Simulation summary

[r2SCAN meta-GGA] tetragonal BaRh5P3 [P4/nmm, No. 129]: volume = 18.1 Å3/atom